Calculated properties

low-density non-crystalline InGaZnO4 (mass density 4.75 g/cm³), O atom (bonded to 1 In, 1 Ga and 1 Zn; 3.01 Å from the defect) at an O vacancy holding one H (charge +1; as H on metal; the missing O was bonded to 2 In and 1 Ga; nearest metals Ga at 1.9 Å, In at 2.1 Å, In at 2.5 Å, Ga at 3.3 Å and In at 3.7 Å)
functional: r²SCAN
remark: not checked against measurements; a learned potential made the glass; without the cell's charged background, about 0.2 eV higher per unit of positive charge; with the core hole its sign may differ
initial-state O 1s core-level binding energy shift relative to the O average in the defect-free film: 0.69 eV
O 1s binding energy shift without final-state effects, relative to the same atom in the absence of the defect: 0.33 eV